We ran DFT-PBEsol on the (151) surface of YSc2Mg2 intermetallic (Cmcm, #63) and found that its surface energy is 1.10 J m⁻².

When the (11-1) surface of Al31BSb16P16 (C2, #5) is calculated with DFT (r2SCAN), the surface energy is 0.78 J m⁻².

When the (110) surface of praseodymium erbium silicide Pr2ErSi2 (P4/mbm, #127) is calculated with DFT (r2SCAN), the surface energy is 1.27 J m⁻².

When the (010) surface of Hf2NiGa3 (Cm) (no spin) is calculated with DFT (r2SCAN), the surface energy is 1.81 J m⁻².

When the (100) surface of Y6Ag5Tl intermetallic (Cmmm, #65) is calculated with DFT (r2SCAN), the surface energy is 1.04 J m⁻².

When the (100) surface of rubidium mercury tin sulfide Rb2HgSnS4 (C2, #5) is calculated with DFT (r2SCAN), the surface energy is 0.21 J m⁻².

When the (103) surface of Ti5Zn2Al (P4/mmm) is calculated with DFT (r2SCAN), the surface energy is 1.99 J m⁻².

We ran DFT (r2SCAN) on the (131) surface of LaMg4Al2 intermetallic (Cmmm, #65) and found that its surface energy is 0.87 J m⁻².